r2SCAN run on Ga3InLa2Pd4 in No. 115, (100) facet, top layer LaPd2Ga2, then LaPd2InGa finished: work function = 3.88 eV
r2SCAN run on ZnFeSnO4 in Imma, (011) surface, ending in Sn over Zn finished: work function = 2.72 eV
r2SCAN+rVV10 run on BaHf4S8 in No. 166, (10-11) facet, top layer 2 S, then BaHf2 finished: work function = 3.95 eV
r2SCAN run on Ge2Ir2Ta in No. 58, (100) facet, top layer Ge, then Ir finished: work function = 4.75 eV
r2SCAN run on inverse Heusler CoFe2Si in No. 216, (100) facet, top layer FeSi, then FeCo finished: work function = 4.04 eV
r2SCAN run on NiRuSc in No. 74, (011) facet, top layer a half-occupied layer of Sc, then Ru finished: work function = 3.84 eV
r2SCAN run on AgCu7 in No. 65, (010) facet, top layer CuAg, then 2 Cu finished: work function = 4.31 eV
r2SCAN run on Sc4Pd3Cu in P4/mmm, (100) surface, ending in Pd3Cu over 4 Sc finished: work function = 4.39 eV
r2SCAN run on CoNi5 in No. 123, (001) facet, top layer Ni, then Ni, Ni and Co finished: work function = 4.99 eV
r2SCAN run on Cr2O16P5 in No. 13, (001) facet, top layer O, then O and P finished: work function = 8.27 eV
r2SCAN run on titanium (Ti) in No. 69, (010) facet, top layer Ti, then Ti finished: work function = 4.01 eV [lab value: Ti (P63/mmc): work function = 4.33 eV (approximate)]
r2SCAN run on MoSnTi2 in No. 123, (100) facet, top layer 2 Ti, then MoSn finished: work function = 3.67 eV